DFT results

the gas-phase reaction ScCl3(PH3) → ScCl3 + PH3 by ωB97M-V//PBE0-D3(BJ) (remark: not checked against measurements) → BDE_298 85.1 kJ mol⁻¹, reaction free energy at 298 K and 1 bar 45 kJ mol⁻¹, reaction free energy at 500 K and 1 bar 16 kJ mol⁻¹, reaction free energy at 700 K and 1 bar -12 kJ mol⁻¹
gas-phase reaction Ti(NMe2)3(OSiMe3) → Ti(NMe2)3 + OSiMe3 by ωB97M(2)//PBE0-D3(BJ) (remark: not checked against measurements) → BDE_298 531.1 kJ mol⁻¹
the gas-phase reaction CuI → Cu + I by ωB97M(2)//PBE0-D3(BJ) → BDE_298 276.4 kJ mol⁻¹
gas-phase reaction SbH2F → SbH2 + F by CCSD(T)//PBE0-D3(BJ) → BDE_298 416.7 kJ mol⁻¹
gas-phase reaction Ru(PhEt)(tBu-dad) → Ru(tBu-dad) + PhEt, PhEt: ethylbenzene, tBu-dad: 1,4-di-tert-butyl-1,4-diazabutadiene by PBE0-D3(BJ) (remark: not checked against measurements; a ground state's spin is unsure) → BDE_298 279.5 kJ mol⁻¹, reaction entropy change at 298 K, 1 bar 248 J/(mol K)
gas-phase reaction NbCl5(NH3) → NbCl5 + NH3 by PBE0-D3(BJ) (remark: not checked against measurements) → BDE_298 104.7 kJ mol⁻¹, reaction entropy change at 298 K, 1 bar 115 J/(mol K)
the gas-phase reaction Cd(NMe2)2 → Cd(NMe2) + NMe2 by r2SCAN-D4//PBE0-D3(BJ) (remark: not checked against measurements) → BDE_298 177.1 kJ mol⁻¹
gas-phase reaction PdCl2 → PdCl + Cl by PBE0-D3(BJ) (remark: not checked against measurements; spin-orbit coupling is treated only roughly) → BDE_298 226.5 kJ mol⁻¹, reaction entropy change at 298 K, 1 bar 126 J/(mol K)